Computed values

We ran r2SCAN+rVV10 on a neutral H interstitial in Si (space group P2221) (72-atom cell) and found that its net spin moment of the cell is 1 μB and its largest spin moment on one atom is 0.155 μB.
When a neutral H interstitial in CaInAlF6 (space group P312) (27-atom cell) is calculated with AM05, the net spin moment of the cell is 1 μB and the largest spin moment on one atom is 0.579 μB.
We ran rev-vdW-DF2+U on neutral Va_La in La2FeAlO6 (lanthanum iron aluminum oxide) (space group I4/m) (40-site supercell) (remark: not the ground state) and found that its net spin moment of the cell is 17 μB and its largest spin moment on one atom is 4.048 μB.
We ran GGA-PBEsol on Cs_Ba in Ba2LaTaO6 (barium lanthanum tantalum oxide) (space group R-3) (with 7.14% cesium) (remark: doubtful: the moment doesn't fit the electron count, so bands are partly filled on this k-mesh) and found that its net spin moment of the cell is 0.694 μB and its largest spin moment on one atom is 0.027 μB.
When neutral Ge_Nb in Nb2Mn3Ge (niobium manganese germanide) (space group R-3m) (24-site supercell) is calculated with revTPSS (remark: doubtful), the net spin moment of the cell is 16.76 μB.
When Zn substituting for Li (site 2 of 2) in Li6CoO4 (space group P42/nmc) (1 in 24) is calculated with r2SCAN+rVV10, the net spin moment of the cell is 11 μB and the largest spin moment on one atom is 2.474 μB.
When Pb_Bi in SrBi2S4 (strontium bismuth sulfide) (space group R-3m) (1 out of 8) is calculated with DFT-LDA (remark: doubtful: the moment doesn't fit the electron count, so bands are partly filled on this k-mesh), the net spin moment of the cell is 0.507 μB and the largest spin moment on one atom is 0.079 μB.
When neutral Va_Bi in CaBi2O6 (calcium bismuth oxide) (space group P42/mnm) (36-site supercell) is calculated with r²SCAN, the net spin moment of the cell is 5 μB and the largest spin moment on one atom is 0.878 μB.
When V substituting for Zn in ilmenite-type ZnSnO3 (space group R-3) (25% V) is calculated with r²SCAN, the net spin moment of the cell is 2.906 μB and the largest spin moment on one atom is 2.288 μB.
When Ga substituting for Sn in CdSnO3 (space group Pnma) (1 in 8) is calculated with mBEEF, the net spin moment of the cell is 0.993 μB and the largest spin moment on one atom is 0.116 μB.
We ran DD-r2SCANH on a neutral Sc-on-Rh antisite in ScRhZn4 (space group F-43m) (24-atom cell) (remark: doubtful) and found that its net spin moment of the cell is 2 μB.
When Sb_Zn (site 2 of 3) in 6H-ZnS (1 out of 18) is calculated with GGA-PBEsol, the net spin moment of the cell is 1 μB and the largest spin moment on one atom is 0.313 μB.
We ran r²SCAN on Zn substituting for Cu in Cu2FeSnS4 (space group I-42m) (1 in 8) (remark: not the ground state) and found that its net spin moment of the cell is 15.04 μB and its largest spin moment on one atom is 3.258 μB.
We ran GGA-PBEsol on neutral Va_Y (site 1 of 2) in YScN2 (yttrium scandium nitride) (space group P-3m1) (48-site supercell) (remark: doubtful: the moment doesn't fit the electron count, so bands are partly filled on this k-mesh) and found that its net spin moment of the cell is 1.126 μB and its largest spin moment on one atom is 0.168 μB.
We ran GGA-PBEsol on Re_Sb in rhombohedral Sb2Te3 (space group R-3m) (1 out of 14) (remark: doubtful) and found that its net spin moment of the cell is 0.364 μB and its largest spin moment on one atom is 0.228 μB.
We ran r²SCAN on As_O in Rb2CdSe2O6 (space group R-3m) (1 out of 24) and found that its net spin moment of the cell is 1 μB and its largest spin moment on one atom is 0.409 μB.
We ran HSE on S_O (site 12 of 13) in Ta3V3O13 (tantalum vanadium oxide) (space group Cm) (1 out of 26) and found that its net spin moment of the cell is 8 μB and its largest spin moment on one atom is 1.607 μB.
When Te_Br in CsTlBr2 (cesium thallium bromide) (space group R-3m) (1 out of 14) is calculated with GGA-PBEsol, the net spin moment of the cell is 1 μB and the largest spin moment on one atom is 0.452 μB.
We ran r2SCAN+rVV10 on Cl_O (5-fold site) in Sr2MgTeO6 (space group C2/m) (1 out of 24) and found that its net spin moment of the cell is 1 μB and its largest spin moment on one atom is 0.147 μB.
We ran DFT-LDA on Pb_In in In6Ga2PtO8 (indium gallium platinum oxide) (space group Fm-3m) (1 out of 12) (remark: doubtful) and found that its net spin moment of the cell is 0.254 μB and its largest spin moment on one atom is 0.019 μB.
We ran revTPSS on neutral Va_Cd in CdO (cadmium oxide) (space group Pm-3n) (24-site supercell) and found that its net spin moment of the cell is 2 μB and its largest spin moment on one atom is 0.262 μB.
We ran r²SCAN on In substituting for Mg in Ba2MgUO6 (space group Fm-3m) (1 in 4) and found that its net spin moment of the cell is 1 μB and its largest spin moment on one atom is 0.305 μB.
We ran MS2 on a neutral In interstitial in CaIn2PbCl6 (space group R3) (30-atom cell) and found that its net spin moment of the cell is 1 μB and its largest spin moment on one atom is 0.298 μB.
We ran DFT-LDA on Pt substituting for Cu in chalcopyrite CuBSe2 (space group I-42d) (1 in 10) (remark: doubtful) and found that its net spin moment of the cell is 0.001 μB and its largest spin moment on one atom is 0.000 μB.
We ran r²SCAN on Pt_Mg in ilmenite-type MgGeO3 (space group R-3) (1 out of 8) and found that its net spin moment of the cell is 1.999 μB, its largest spin moment on one atom is 1.376 μB and its median energy of the optical transitions is 11.10 eV.
When neutral Tl_i in Cs-Na-Tl-Bi compound CsNaTlBi (space group R3m) (32-site supercell) is calculated with optB86b-vdW (remark: doubtful), the net spin moment of the cell is 0.268 μB and the largest spin moment on one atom is 0.016 μB.
When Pd_Si in orthorhombic ZnSiN2 (1 out of 8) is calculated with r2SCAN+rVV10, the net spin moment of the cell is 2 μB and the largest spin moment on one atom is 0.640 μB.
When a neutral Sb vacancy in Na3Mn2SbO6 (space group C2/m) (48-atom cell) is calculated with r2SCAN+rVV10, the net spin moment of the cell is 1 μB and the largest spin moment on one atom is 4.370 μB.
When neutral Va_S (site 6 of 8) in HfZr2TiS8 (hafnium zirconium titanium sulfide) (space group Cm) (24-site supercell) is calculated with r²SCAN (remark: doubtful: the moment doesn't fit the electron count, so bands are partly filled on this k-mesh), the net spin moment of the cell is 1.443 μB and the largest spin moment on one atom is 0.259 μB.
When neutral Va_Mn in MgAg2MnO4 (magnesium silver manganese oxide) (space group P2/m) (32-site supercell) is calculated with PBEsol+SOC, the net spin moment of the cell is 5.009 μB, the largest spin moment on one atom is 2.618 μB and the largest orbital moment on one atom, in size is 0.051 μB.
When La_Ba (10-fold site) in BaS3 (barium sulfide) (space group P21212) (1 out of 8) is calculated with DFT-LDA (remark: doubtful), the net spin moment of the cell is 0.002 μB and the largest spin moment on one atom is 0.000 μB.
We ran HSE on a neutral Hf-on-Ti antisite in Cr2TiHf2N5 (space group R-3m) (40-atom cell) and found that its net spin moment of the cell is 22.45 μB and its largest spin moment on one atom is 2.555 μB.